hafnium monosulfide in I4$_{1}$md, No. 109, biaxially strained by -3% in the (001) plane / MACE-MPA-0+D3(BJ) (machine-learned potential) (remark: without LO-TO splitting) / maximum zone-center phonon frequency (no LO-TO splitting): 315 cm-1
HgCd$_{4}$STe$_{4}$ in R3m, No. 160 / DFT-r2SCAN / V/N: 33 Å³ per atom
TiPdAu in I4mm, -1% biaxial strain in the (110) plane / PET-OMAD-S (machine-learned potential) / V/N: 15 Å³ per atom
SiGe in P$\bar{6}$m2, No. 187 / MS2 / computed bandgap: 0.8 eV; vs expt.: Si0.5Ge0.5 (alloy, amorphous): optical gap 1.43 eV (film, hydrogenated a-Si,Ge:H, about 50 at.% Ge, magnetron sputtered, Tauc plot)
V$_{2}$TiTaN$_{4}$ in Pmm2, No. 25 / DFT-PBEsol / computed bandgap: 0.0 eV
AlGaScN$_{3}$ in I4mm, No. 107, (110) plane strained biaxially by +4.5%, remaining dimensions unchanged / DFT-PBEsol / computed smallest direct gap: 0.830 eV
CuNiBa$_{2}$ in Amm2, No. 38 / DFT-PBEsol / density: 5.722 g cm⁻³ / mean nearest-neighbour distance: 2.753 angstrom / a-axis length: 4.407 angstrom / cell length b: 4.406 angstrom / unit-cell parameter c: 11.87 angstrom / mean distance d$_{avg}$ of the 2 nearest atoms from the Ni site: 2.432 angstrom
Bi$_{2}$La$_{2}$O$_{4}$SeS in Pm, No. 6 / DFT-HSE06 / V/N: 21 Å³ per atom